Calculated properties

We ran MACE-MPA-0 (machine-learned potential) on Ag2CrO4 (Cmcm) (remark: without LO-TO splitting) and found that its top optical phonon is 832 cm⁻¹.